## N on O's site with added H near the interface of amorphous Al2O3 on ZnO(11-20), 2.3 Å into the ZnO from interface 1
HSE06 hybrid DFT results
remark: one site in one model; the passivant doesn't stay bonded at the defect; an unsure charge correction; not checked against measurements
binding energy of H in the p-type limit (E$_F$ at the ZnO VBM, free-atom reference, positive if bound): 3.86 eV

## adsorbed 1,3-cyclohexadiene on Ir(111) at a PF$_3$ precoverage of 2.9 nm⁻², 1.03 nm² cell, chd: 1,3-cyclohexadiene
RPBE//rev-vdW-DF2 results
remark: the same calculation in rev-vdW-DF2 missed its lab check on clean surfaces
adsorption energy, with more negative values meaning stronger binding: -0.19 eV
adsorption energy relative to that on the clean surface (positive = destabilized): 0.62 eV

## C (space group Fd-3m), S on C's site next to Si on C's site, charge -1, spin 1/2, about Cs symmetry, nucleus: C with 3 C at 1.45 to 1.53 Å and 1 S at 1.72 Å, 2.98 Å from the atom with the most spin, mean of 2 alike
r2SCAN on HSE06 geometries results
remark: in a test radical the isotropic part was over 25% off the all-electron value
carbon-13 contact hyperfine coupling: 5.65 MHz
anisotropic ¹³C HFC A$_{aniso}$ (A∥ = A$_{iso}$ + 2A_aniso): 2.19 MHz

## P transport along the (10$\bar{1}$1)/[1$\bar{2}$10] symmetric tilt grain boundary in hexagonal close-packed Ru
RPBE results
remark: the same calculation in r2SCAN missed its lab check
Arrhenius activation energy for diffusion along [1$\bar{2}$10], including any point-defect formation term: 3.03 eV
Arrhenius activation energy for diffusion along [10$\bar{1}$$\bar{2}$], including any point-defect formation term: 3.80 eV
activation energy difference relative to bulk diffusion, along the easiest direction: -0.33 eV
activation energy in the easiest direction minus the bulk value, plus the segregation energy: -1.38 eV

## amorphous oxide of Ga and Zn in the atomic ratio 1:1, Ga atom (neighbours O at 1.81, 1.85 and 1.86 Å; H at 1.80 Å; nearest metal Zn at 2.86 Å; 1.65 Å from the defect) at an O vacancy holding one H (charge 0; as H on metal; the missing O was bonded to 2 Ga and 1 Zn; nearest metals Ga at 1.7 Å, Ga at 1.9 Å, Zn at 2.3 Å, Zn at 3.0 Å and Zn at 3.3 Å)
HSE06 on r2SCAN geometries results
remark: not checked against measurements; a learned potential made the glass; it may ionize in a larger cell; this method's Ga and In couplings were 30 to 70% too small in two measured radicals; the isotropic part lacks core polarization; this form is never the stable one in HSE06
Fermi contact term of the ⁶⁹Ga nucleus: 992 MHz
principal hyperfine parameter A$_{ii}$(⁶⁹Ga), smallest by absolute value: 952 MHz
intermediate-magnitude principal value of the ⁶⁹Ga hyperfine tensor: 953 MHz
largest-magnitude ⁶⁹Ga A-tensor principal component: 1070 MHz

## IGZO (space group #160), vanadium replacing indium, ordered model, charge +1, 1 unpaired electron
DFT (PBEsol) results
remark: sensitive to a small gap between the defect's levels
smallest eigenvalue of the on-site force-constant matrix of V: 12.6 eV/Å²
on-site IFC of V (intermediate axis): 16.4 eV/Å²
maximum principal value of the onsite force-constant tensor Φ$_{ii}$ of the vanadium atom: 18.6 eV/Å²

## initially clean Ag(111) after adsorption of 6.9 Br atoms per nm², 0.86 nm² cell
rev-vdW-DF2//r2SCAN+rVV10 results
remark: a rebuilt layer, which a real surface needn't reach; r2SCAN+rVV10 missed its lab check on level shifts
work function (WF): 5.67 eV
work function change upon surface modification: 0.93 eV

## O on N's site with added H near the interface of Si3N4 on the polar faces of GaN, 1.4 Å into the GaN from interface 1, the Ga face, (0001), of GaN against Si3N4
r2SCAN meta-GGA results
remark: one site in one model; a metastable level in HSE06; includes a wider rearrangement of the stack; the same calculation in HSE06 missed its lab check
(+1/0) charge transition level above the VBM of GaN: 0.15 eV

## tetragonal strontium titanium oxide, tungsten replacing titanium, net spin 0 μB at charge +2 and 1 μB at charge +1
r2SCAN meta-GGA results
remark: one charge would lose its carrier to a band; depends on the cell's size; may include a distortion of the host itself; this method missed its lab check
(2+/+) double donor level above the valence band: 2.41 eV
(2+/+) double donor level below the conduction band: -0.11 eV

## rhombohedral perovskite lanthanum aluminum oxide, complex formed by nitrogen replacing oxygen and a hydrogen interstitial defect, charge 0, C1 symmetry, local vibrational mode: the highest of 2, mainly a stretch of N-H
r2SCAN meta-GGA results
wave number within the harmonic approximation: 3575 1/cm
harmonic vibrational frequency of the deuterated defect (H → D): 2605 1/cm
harmonic frequency ω with nitrogen-15 substituted for the defect's nitrogen-14 atom: 3567 1/cm

## zinc-blende gallium(III) antimonide (space group #216), aluminum interstitial defect, charge +1, no free-carrier scattering
r2SCAN + T-matrix and Boltzmann transport results
remark: this method missed its lab check on dopants that give free carriers; the defect's scattering is probably a little low
lattice thermal conductivity at 300 K for a defect concentration of 1 × 10¹⁷ cm⁻³: 36.2 W m-1 K-1
κ$_L$ at 300 K with 1 × 10¹⁸ defects/cm³: 35.8 W m-1 K-1
κ$_L$ at 300 K with 1 × 10¹⁹ defects/cm³: 32.4 W m-1 K-1
lattice heat conductivity for 1 × 10²⁰ defects per cubic centimetre at 300 K: 20.7 W m-1 K-1
lattice thermal conductivity at 300 K for a defect concentration of 1 × 10²¹ cm⁻³: 8.59 W m-1 K-1

## reaction TiCl$_4$* + SiI$_3$* → TiCl$_3$* + SiClI$_3$* on the Si/Ti-terminated Ti$_5$Si$_3$(0001) surface
r2SCAN+rVV10//rev-vdW-DF2 results
remark: the same calculation in rev-vdW-DF2 missed its lab check; run without spin, with rev-vdW-DF2's change with spin added; the program warned about an electronic state; close to its periodic image, so may depend on the cell's size; a much lower path may exist; the path's real top is probably higher; only an estimate, as no saddle converged
E$_a$ relative to separately adsorbed reactants: 2.51 eV

## o-hafnium dioxide (space group #29), complex formed by magnesium replacing hafnium and silicon replacing hafnium, charge -1, spin 1/2, about C1 symmetry, nucleus: Hf with 7 O at 2.09 to 2.22 Å, 3.58 Å from the atom with the most spin
DD-PBE0 on HSE06 geometries results
remark: this charge is never the stable one; the electron may be partly the host's own; the isotropic part lacks core polarization
isotropic component of the ¹⁷⁷Hf hyperfine tensor: -7.48 MHz
axial part (A∥ − A$_{iso}$)/2 of the ¹⁷⁷Hf hyperfine tensor: 0.27 MHz

## amorphous In-Zn oxide (In:Zn = 2:1), O atom (neighbours In at 2.03 Å (which has 5 O), In at 2.15 Å (6 O), In at 2.18 Å (6 O)), defect-free, quenched sample 5, 1 eV broadening, energy scale calibrated to ZnO's measured peak
r2SCAN with a full core hole results
remark: such values missed their lab check; a learned potential made the glass
O K-edge onset energy (σ = 0.25 Mb): 531.03 eV
intensity-weighted mean energy of the O K-edge absorption (528–548 eV): 538.50 eV
location of the 1st of 4 maxima in the O K-edge absorption cross-section: 533.2 eV
energy of the 2nd of 4 peaks in the O K-edge XANES: 537.3 eV
O K-edge absorption peak energy (3rd of 4 peaks): 540.0 eV
O K-edge NEXAFS peak position (4th of 4): 546.6 eV

## amorphous In-Ga oxide (In:Ga = 1:5), O atom (bonded to 3 Ga at 1.86 to 1.94 Å), defect-free, quenched sample 3
HSE06 on r2SCAN geometries results
remark: such values missed their lab check; a learned potential made the glass
¹⁷O quadrupolar coupling constant C_Q: 5.07 MHz

## clean NiAl(110) surface, ordered monolayer of the thiol C12H10S (R-SH → RS* + ½ H2, R = biphenyl-4-yl), 4.33 molecules per nm², 2 per cell
optB88-vdW on rev-vdW-DF2 geometries results
remark: not checked against measurements; noisy by about 0.05 eV
substrate workfunction (WF) before SAM deposition: 4.87 eV

## a-InGaZnO (In:Ga:Zn = 3:1:1), O atom (neighbours Ga at 1.81 Å (which has 4 O), Zn at 1.99 Å (4 O), In at 2.17 Å (5 O); 2.47 Å from the defect) at an O vacancy (charge +2; the missing O was bonded to 2 In, 1 Ga and 1 Zn; nearest metals Zn at 2.3 Å, In at 2.5 Å, In at 2.7 Å, Ga at 2.9 Å and In at 3.1 Å)
LAK with a full core hole on r2SCAN geometries results
remark: such values missed their lab check; a learned potential made the glass
O K-edge onset energy relative to that of the same atom in the defect-free cell: -0.15 eV
O K-edge NEXAFS centroid shift referenced to the same atom without the defect: -0.12 eV

## zinc-blende ZnS, complex formed by sodium replacing zinc and a sulfur vacancy defect, charge -1, atom: Na with 3 S at 2.63 Å and 3 Zn at 3.15 to 3.16 Å, part of the defect
PBEsol ΔSCF on r2SCAN geometries results
remark: such values missed their lab check, which had only other elements
ΔE$_B$(Na 1s) relative to Na_Zn (q = -1): 0.77 eV

## 4H-SiC(000$\bar{1}$) terminated by one H per top-layer C atom, after adsorption of 24.4 O nm⁻², reaction H2O(g) → O(surface) + H2(g), 0.98 nm² cell
RPBE//r2SCAN+rVV10 results
remark: r2SCAN+rVV10 missed its lab check on metals; a rebuilt layer, which a real surface needn't reach; on the hexagonally stacked one of this polytype's two terraces
average reaction energy from zero to this coverage: -0.48 eV

## a-InGaZnO (In:Ga:Zn = 1:3:6), hydroxyl's O at interstitial H (charge -1; with two electrons trapped on metals)
LAK on r2SCAN geometries results
remark: such values missed their lab check; a learned potential made the glass; some sites may ionize in a larger cell; some sites include a lasting rearrangement of the glass; most sites are probably less stable than at charge +1
unsigned ¹⁷O QCC (C_Q), avg. of the 3 O(1 In, 2 Zn) sites: 5.70 MHz
average of abs(C_Q) for oxygen-17 over the 4 sites where it is bound to 2 Zn: 5.86 MHz
average of abs(C_Q) for oxygen-17 over the 4 sites where it is bound to 3 Zn: 6.02 MHz

## W2N (space group I41/amd), free-standing 0.46 nm diameter [100] nanowire, 6 atoms per repeat, as W4N2, 300 K, current along the wire, by projection on atomic spheres
r2SCAN meta-GGA results
remark: magnetic here, unlike the bulk, perhaps spuriously; another spin state competes
fraction of the ballistic conductance carried by undercoordinated atoms: 40.0 %

## gas-phase proton-transfer reaction GaF$_3$ + PH$_3$ → Ga(PH$_2$)F$_2$ + HF
CCSD(T)//ωB97X-D3(BJ) results
enthalpy of reaction at 298 K: 9.9 kJ/mol

## cyclo[CH(O)CHCHCHCH]* + * → cyclo[CCHCH(O)CHCH]* + H* over Rh(100)
optB88-vdW//rev-vdW-DF2 results
remark: the same calculation in rev-vdW-DF2 missed its lab check
E$_{TS}$ − E$_{IS}$, with the adsorbed reactant as initial state: 1.00 eV

## V_O with added H near the a-HfO$_2$/a-Al$_2$O$_3$ interface, 0.1 Å into the amorphous Al2O3 from interface 1
HSE06 hybrid DFT results
remark: one site in one model; the passivant doesn't stay bonded at the defect; the defect moves or rebonds away from this site; its depth differs with its charge; this method missed its lab check
thermodynamic transition level ε(+3/+1) relative to the valence band maximum of amorphous HfO$_2$: 3.72 eV